First-principles data

Formula & Case & Theory & Remark & Result \\
\hline
Si4O5N2 on Si(001) & Si atom (bonded to 2 O at 1.62 to 1.66 Å and 1 N at 1.73 Å; 1.4 Å from the defect's centre; 4.9 Å into the amorphous Si4O5N2 from the other interface) at an O vacancy (charge 0; 4.7 Å into the amorphous Si4O5N2 from the interface) in a stack & HSE06 ΔSCF & atoms' shifts narrowly missed their lab check; one small model of the interface; the frozen core made Si's shifts 12% too large in test molecules & Si 2p binding energy shift with respect to the same atom without the defect -0.77 eV \\
SiO₂/Si(110) interface & Si atom (bonded to 1 O at 1.66 Å and 3 Si at 2.34 to 2.40 Å; 5.3 Å from the defect's centre; 0.7 Å into the Si from the interface) at interstitial H (charge +1; 0.1 Å into the amorphous SiO2 from the interface) in a stack & r²SCAN ΔSCF on HSE06 geometries & atoms' shifts narrowly missed their lab check; one small model of the interface; the frozen core made Si's shifts 12% too large in test molecules & Si 2p binding energy shift with respect to the same atom without the defect 0.24 eV \\
o-phase Hf₀.₅Zr₀.₅O₂(100) on an amorphous SiO₂ layer & Si atom (bonded to 3 O at 1.62 to 1.63 Å and 1 Si at 2.40 Å; 1.2 Å from the defect's centre; 2.9 Å into the amorphous SiO2 from the interface) at an O vacancy (charge 0; 1.9 Å into the amorphous SiO2 from the interface) in a stack & PBEsol ΔSCF on HSE06 geometries & atoms' shifts narrowly missed their lab check; one small model of the interface; the alloy is an ordered stand-in; the frozen core made Si's shifts 12% too large in test molecules & E_B − ⟨E_B⟩ for Si 2p (average taken inside the amorphous SiO₂ without the defect) -0.62 eV; initial-state contribution to the Si 2p core-level shift relative to the mean line position inside defect-free amorphous SiO₂ 0.03 eV; core-hole screening part of the silicon 2p XPS peak shift from the mean position inside the defect-free amorphous SiO₂ layer -0.65 eV \\
HfO₂/SiO₂ on strained Si₀.₇₅Ge₀.₂₅(001) with the in-plane lattice constant of Si & Si atom (bonded to 2 Si at 2.31 to 2.35 Å and 1 Ge at 2.40 Å; 2.4 Å from the defect's centre; 1.7 Å into the Si0.75Ge0.25 from the Si0.75Ge0.25/SiO2 interface at the channel's upper face) at a Si vacancy with added 3 H (charge -1; 3.2 Å into the Si0.75Ge0.25 from the Si0.75Ge0.25/SiO2 interface at the channel's upper face) in a stack & HSE06 ΔSCF & atoms' shifts narrowly missed their lab check; one small model of the interface; the alloy is an ordered stand-in; the frozen core made Si's shifts 12% too large in test molecules & Si 2p binding energy shift with respect to the same atom without the defect -1.39 eV \\
pseudomorphic Si0.5Ge0.5 on Si(001) & Si atom (bonded to 3 Si at 2.35 to 2.42 Å; 2.1 Å from the defect's centre; 2.0 Å into the Si from the interface) at a Si vacancy (charge -2; 3.4 Å into the Si from the interface) in a stack & HSE06 ΔSCF & atoms' shifts narrowly missed their lab check; one small model of the interface; the frozen core made Si's shifts 12% too large in test molecules & Si 2p binding energy shift with respect to the same atom without the defect -0.92 eV \\
Si₃N₄/Si(001) interface & Si atom (bonded to 4 Si at 2.35 to 2.42 Å; 2.3 Å from the defect's centre; 7.8 Å into the Si from the other interface) at a Si vacancy (charge -1; spin moment 1 μB; 9.3 Å into the Si from the interface) in a stack & HSE06 ΔSCF & atoms' shifts narrowly missed their lab check; one small model of the interface; the mean of any spin-split line; the frozen core made Si's shifts 12% too large in test molecules & silicon 2p core-electron binding energy relative to its average inside the Si with the defect absent -0.34 eV \\
HfO2/SiO2 on Si0.5Ge0.5(001) strained to Si & Si atom (bonded to 3 O at 1.61 to 1.66 Å and 1 Si at 2.50 Å; 1.2 Å from the defect's centre; 2.5 Å into the amorphous SiO2 from the Si0.5Ge0.5/SiO2 interface at the channel's upper face) at an O vacancy (charge 0; 2.3 Å into the amorphous SiO2 from the Si0.5Ge0.5/SiO2 interface at the channel's upper face) in a stack & PBEsol ΔSCF on HSE06 geometries & atoms' shifts narrowly missed their lab check; one small model of the interface; the alloy is an ordered stand-in; the frozen core made Si's shifts 12% too large in test molecules; includes this model's interface dipole & Si 2p core-level shift (CLS) from the mean binding energy inside the Si₀.₅Ge₀.₅ in the absence of the defect 2.64 eV; Si 2p initial-state shift with respect to the average binding energy in the interior of the Si₀.₅Ge₀.₅ without the defect 1.19 eV; ΔE_B(Si 2p), final-state component, referred to the average line inside the Si₀.₅Ge₀.₅ in the defect-free structure 1.45 eV \\
a-ZrO₂ on a-SiO₂ & Si atom (bonded to 4 O at 1.61 to 1.64 Å; 3.5 Å from the defect's centre; 2.4 Å into the amorphous SiO2 from the interface) at interstitial H (charge +1; 2.0 Å into the amorphous SiO2 from the interface) in a stack & PBEsol ΔSCF on HSE06 geometries & atoms' shifts narrowly missed their lab check; one small model of the interface; the frozen core made Si's shifts 12% too large in test molecules & E_B − ⟨E_B⟩ for Si 2p (average taken inside the amorphous SiO₂ without the defect) -0.06 eV; initial-state contribution to the Si 2p core-level shift relative to the mean line position inside defect-free amorphous SiO₂ 0.19 eV; core-hole screening part of the silicon 2p XPS peak shift from the mean position inside the defect-free amorphous SiO₂ layer -0.25 eV \\